Cs2CuZnCl6 (I4/mmm, No. 139) by r²SCAN+U+rVV10 -> shortest Zn–Cl bond length 2.21 angstrom, shortest Cu–Cl bond length 2.30 angstrom, shortest Cs–Cl bond length 3.55 angstrom